1. ZrHfAl4C5 in No. 160, biaxial ε_∥ = -3%, (0001) plane: DFT (PBEsol) lattice constant a 3.222 Å, lattice constant c 41.32 Å, density 5.871 g/cm³, mean distance to the nearest neighbour 2.044 Å, shortest distance from Hf to its first shell of neighbours 2.285 Å, longest distance from Hf to its first shell of neighbours 2.318 Å